one additional F atom incorporated in an amorphous Ta50Si20N30 matrix, in one cell, at the highest saddle of the easiest endless path, with nearby atoms Ta 2.02, Si 2.27, Ta 2.36, Ta 2.50 Å away, without zero-point energy; r²SCAN (remark: not checked against measurements; the glass itself settled at a site, which makes this unsure; for H in metallic glasses such barriers are mostly above the measured ones; a learned potential made the glass); Ea for diffusion: 2.96 eV